Computed values

Compound; System; Theory; Remark; Result
C vacancy near the interface of SiO2 on 4H-SiC(11-20); 4H-SiC region, 6.8 Å from interface no. 2, 4 Si in the site's first coordination shell; HSE06 hybrid DFT; one site in one model; "net spin magnetic moment in charge state -1 1 Bohr magnetons; d_min(Si–Si) across the vacancy, q = -1 2.53 Å; Hirshfeld spin on the main spin-bearing atom, Si, q = -1 0.21 Bohr magnetons"
O vacancy in the vicinity of the a-InGaZnO4/a-SiO2 interface; layer: amorphous SiO2, distance from interface 1: 4.1 Å, bonded atoms: 2 Si; HSE06 hybrid DFT; one site in one model; "net spin magnetic moment in charge state 0 0.00 Bohr magnetons; d_min(Si–Si) across the vacancy, q = 0 2.46 Å"